| crystal | system | method | remark | result |
|---|---|---|---|---|
| AlMe3 adsorbed on bare α-Al2O3(1-102) | undissociated, 0.82 molecules/nm² | RPBE-D3//r²SCAN+rVV10 | not checked against measurements; counts from the monomer, though the vapour can be largely dimers | adsorption energy E_ads (negative = exothermic) -2.20 eV |
| atomic Cl adsorbed on TiN(111), with a full layer of F in the places of the next N | coverage 1.08 per nm² | RPBE | not checked against measurements; an idealized termination; a bond of the surface opens | adsorption energy E_ads (negative = exothermic) -1.84 eV; adsorption energy relative to ½ Cl₂ -0.54 eV |
| thiophene adsorbed on α-quartz SiO2(0001) with 9.7 geminal silanols per nm² | undissociated, 0.70 molecules/nm² | HSE06-D3//r²SCAN+rVV10 | the same calculation in r2SCAN+rVV10 missed its lab check | adsorption energy E_ads (negative = exothermic) -0.38 eV |
| acetic acid adsorbed on hydroxylated monoclinic HfO2(-111), with 2.3 terminal OH, 2.3 bridging OH and 2.3 H2O per nm² | undissociated, 0.76 molecules/nm² | RPBE-D3//r²SCAN+rVV10 | not checked against measurements; at best metastable, as a reacted form is lower in r2SCAN+rVV10 | adsorption energy E_ads (negative = exothermic) -1.12 eV |
| Mo(111) with adsorbed SiH₃OH | - | optB88-vdW//rev-vdW-DF2 | the same calculation in rev-vdW-DF2 missed its lab check | E_ads (negative if bound) -1.75 eV; formation energy taking H₂O(g), SiH₄(g) and H₂(g) as reference states -2.43 eV |
| SiH2F2 adsorbed on Si-terminated ZrSi2(021) (axes c < a < b) | - | r²SCAN+rVV10//rev-vdW-DF2 | the same calculation in rev-vdW-DF2 missed its lab check | E_ads (negative if bound) -0.37 eV; formation energy taking HF(g), SiH₄(g) and H₂(g) as reference states -2.98 eV |
| AlMe2Cl adsorbed on bare anatase TiO2(001) | undissociated, 0.78 molecules/nm² | RPBE-D3//r²SCAN+rVV10 | not checked against measurements; the real surface's reconstruction is left out; counts from the monomer, though the vapour can be largely dimers; at best metastable, as a reacted form is lower in r2SCAN+rVV10 | adsorption energy E_ads (negative = exothermic) -2.31 eV |
| SiCl₂ on Si-precovered (8.8 nm⁻²), Si-terminated C54-TiSi₂(111) | A = 1.36 nm² | rev-vdW-DF2 | this method missed its lab check on clean surfaces | E_ads (negative if bound) -1.83 eV; change in adsorbate binding energy from the clean surface (positive = weakened, negative = strengthened) 0.13 eV |
| adsorbed H₂ on a hydroxylated wurtzite ZnO(101̄0) slab with 3.0 terminal OH, 3.0 bridging OH and 3.0 H₂O per square nanometre | undissociated, 0.75 molecules/nm² | HSE06-D3//r²SCAN+rVV10 | not checked against measurements | adsorption energy E_ads (negative = exothermic) -0.10 eV |
| HfCl4 adsorbed on GaAs(100)-(2×2), ending in As-S pairs | coverage 0.78 per nm², intact | HSE06-D3//r²SCAN+rVV10 | not checked against measurements | adsorption energy E_ads (negative = exothermic) -1.18 eV |
| HF on a free-standing MoSe₂ monolayer | undissociated, 0.66 molecules/nm² | r²SCAN+rVV10 | not checked against measurements | adsorption energy E_ads (negative = exothermic) -0.16 eV |
| amorphous Si₃N₄ with 4.3 F and 4.3 NH per nm², with adsorbed HCl | undissociated, 0.86 molecules/nm² | rev-vdW-DF2//r²SCAN+rVV10 | not checked against measurements; one small patch, and a learned potential made the glass; the surface is metastable, as it has a lower form | adsorption energy E_ads (negative = exothermic) -0.45 eV |
| NH3 adsorbed on Ru(0001) precovered with 0.6 cymene per nm² | 1.59 nm² cell, cymene: p-cymene | r²SCAN+rVV10//rev-vdW-DF2 | the same calculation in rev-vdW-DF2 missed its lab check on clean surfaces | E_ads (negative if bound) -1.13 eV |
| aniline adsorbed on Si(100)-(2×1), with one F on each dimer atom | undissociated, 0.85 molecules/nm² | RPBE-D3//r²SCAN+rVV10 | not checked against measurements | adsorption energy E_ads (negative = exothermic) -0.45 eV |
| ScCp2Cl adsorbed on Al/Sc-terminated Al3Sc(111) | - | rev-vdW-DF2 | this method missed its lab check | E_ads (negative if bound) -1.40 eV; formation energy ΔEf with respect to solid scandium and gaseous CH₄, HCl and H₂ 6.25 eV |
| Ir(111) with adsorbed POF₃ | - | optB88-vdW//rev-vdW-DF2 | the same calculation in rev-vdW-DF2 missed its lab check | E_ads (negative if bound) -0.43 eV; energy of formation from H₂O(g), PH₃(g), HF(g) and H₂(g) -2.34 eV |
| SiMe3(OMe) adsorbed on bare Ge(100), with buckled dimers (p(2×2)) | undissociated, 0.78 molecules/nm² | HSE06-D3//r²SCAN+rVV10 | the same calculation in r2SCAN+rVV10 missed its lab check | adsorption energy E_ads (negative = exothermic) -1.10 eV |
| CH₃NH₂ on the Ni/Si-terminated NiSi(010) surface (b < a < c setting) | - | RPBE//rev-vdW-DF2 | the same calculation in rev-vdW-DF2 missed its lab check | E_ads (negative if bound) -0.75 eV; formation energy taking CH₄(g), NH₃(g) and H₂(g) as reference states 0.41 eV |
| iPrOH adsorbed on bare θ-TaN(0001), ending in Ta | undissociated, 1.12 molecules/nm² | r²SCAN+rVV10 | this method missed its lab check; the surface is metastable, as it has a lower form; at best metastable, as a reacted form is lower in r2SCAN+rVV10 | adsorption energy E_ads (negative = exothermic) -1.30 eV |
| GeH₄ on the clean bixbyite Y₂O₃(111) surface | undissociated, 0.52 molecules/nm² | HSE06-D3//r²SCAN+rVV10 | not checked against measurements | adsorption energy E_ads (negative = exothermic) -0.54 eV |
| CpH adsorbed on Al-terminated Al3Ta(110) | - | RPBE//rev-vdW-DF2 | the same calculation in rev-vdW-DF2 missed its lab check | E_ads (negative if bound) -0.06 eV; formation energy ΔEf with respect to gaseous CH₄ and H₂ 6.44 eV |
| acetic acid adsorbed on bare monoclinic ZrO2(-111) | coverage 0.75 per nm², intact | ωB97M-V//r²SCAN+rVV10 | at best metastable, as a reacted form is lower in r2SCAN+rVV10 | adsorption energy E_ads (negative = exothermic) -1.69 eV |